Simulation summary

barium calcium osmium oxide (Ba2CaOsO6) (Fm-3m) by r²SCAN -> modulus of rigidity (G) 62 GPa, Young's modulus E 159 GPa